Computed values

- Sn2GeS2Se4, sheet: HSE (remark: doubtful: it includes the strain energy of another functional's geometry) mixing energy relative to isostructural Sn3S2Se4 and Ge3S2Se4 sheets 5.260 meV/atom